formula  case  functional  remark  result
TiN (100), bare  reaction Ru(EtCp)(NC4H4) → C11H12NRu* + H* (by C-H scission, on the surface's metal atoms; Ru(EtCp)(NC4H4) = (ethylcyclopentadienyl)(pyrrolyl)ruthenium) at a full inhibitor layer of acetic acid (bound by AcOH → C2H3O2* + ½ H2; 5.6 per nm²), slab cell with a surface area of 1.78 nm²  optB88-vdW//r2SCAN+rVV10  not checked against measurements; from a constrained structure, not a true saddle; its electronic state is in doubt  saddle-point energy relative to the isolated reactants 3.71 eV; E<sub>TS</sub> − E<sub>IS</sub>, with the adsorbed state as initial state (IS) 4.44 eV; transition-state destabilization by the inhibitor (positive if raised), inhibited minus uninhibited surface at their respective best sites 4.29 eV
bare W(110)  AlCl3 adsorbed on a full inhibitor layer of aniline (bound by aniline → C6H6N* + ½ H2; 2.7 per nm²), 1.48 nm² cell, gas at 10 Pa  transition-state theory on rev-vdW-DF2//r2SCAN+rVV10  not checked against measurements; with estimated vibrations  log10(θ) at adsorption-desorption equilibrium for the intact molecule, 250 °C, reactions ignored 0.0
a-HfO<sub>2</sub> with a surface OH coverage of 6.7 per nm²  reaction O-[C6H15Si]* + Hf(NMe2)4 → O-Hf(NMe2)3* + [C6H15Si]NMe2 (Hf(NMe2)4 = tetrakis(dimethylamido)hafnium) at a full inhibitor layer of butyl(dimethylamino)dimethylsilane (bound by SiMe2(nBu)(NMe2) + H* → SiC6H15* + C2H7N; 2.5 per nm²), 10 Pa gas pressure, 1.19 nm² cell  transition-state theory on ωB97M-V//r2SCAN+rVV10  not checked against measurements; from a constrained structure, not a true saddle; one patch of a glass that a learned potential made; the final products' energy is unknown; with estimated vibrations  log10 of the net turnover frequency in s⁻¹ at 150 °C, neglecting competing reactions -47.5; log10 of the net turnover frequency in s⁻¹ at 250 °C, neglecting competing reactions -39.9; log10 of the net turnover frequency in s⁻¹ at 350 °C, neglecting competing reactions -34.8
bare (0001) face of ruthenium  reaction TiBr4 → TiBr4* (between the inhibitors) at a full inhibitor layer of (dimethylamino)trimethylsilane (bound by SiMe3(NMe2) → SiC5H14N* + ½ H2; 1.9 per nm²), slab cell with a surface area of 1.57 nm²  r2SCAN+rVV10  not checked against measurements; the adsorbed precursor is ionized, so this holds only at about one per cell; the inhibitors move aside, over an unknown barrier; the top may be a constrained point on the way into the layer  E<sub>TS</sub> − E<sub>IS</sub>, with the adsorbed state as initial state (IS) 0.11 eV
methylated amorphous SiO<sub>2</sub> as a model for SiOCH, with 2.8 Si–CH<sub>3</sub> nm⁻² and 1.4 OH nm⁻²  reaction CCTBA → Co2(CO)5(C6H10)* + CO (CCTBA = dicobalt hexacarbonyl tert-butylacetylene) at a full inhibitor layer of (dimethylamino)trimethylsilane (bound by SiMe3(NMe2) + H* → SiC3H9* + C2H7N; 0.7 per nm²), 10 Pa gas pressure, 1.45 nm² cell  transition-state theory on r2SCAN+rVV10  not checked against measurements; one patch of a glass that a learned potential made; the slab may have a lower form; with estimated vibrations  Arrhenius activation energy of the reaction from the adsorbed state at 250 °C 2.41 eV; log₁₀ of the Arrhenius prefactor for the surface reaction starting from the adsorbed state, in s⁻¹, at 250 °C 11.4; log10 of the rate constant from the adsorbed state in s⁻¹ at 250 °C -11.8; log10 of the rate constant of the reverse reaction in s⁻¹ at 250 °C 7.3; log10 of the reactive sticking coefficient at 250 °C -23.9
bare (111) face of copper  reaction [C6H6N]* + Ir(MeCp)(chd) → MeCp* + [C6H6N]Ir(chd) (Ir(MeCp)(chd) = (1,3-cyclohexadiene)(methylcyclopentadienyl)iridium) at a full inhibitor layer of aniline (bound by aniline → C6H6N* + ½ H2; 5.4 per nm²), 10 Pa gas pressure, 1.48 nm² cell  transition-state theory on r2SCAN+rVV10  not checked against measurements; a surface atom is drawn up, over an unknown barrier; an inhibitor lifts off the surface, over an unknown barrier; from a constrained structure, not a true saddle; with estimated vibrations  log₁₀ of the Arrhenius prefactor for the surface reaction starting from the adsorbed state, in s⁻¹, at 250 °C 13.8; log10 of the rate constant from the adsorbed state in s⁻¹ at 250 °C -22.4